DFT results

formula & space group & system & method & remark & E_vac − E_CBM [eV] \\
\hline
ZrTi3Se8 & - & neutral antisite Zr on the Ti sublattice in a sheet, 36-atom cell & DFT (LDA) & doubtful: the k-points may have missed a band edge, or a crossing of bands & 5.5 \\
LiAlSe2(010) surface & #33 & 16.5 Å film & DFT-HSE06 & - & 2.8 \\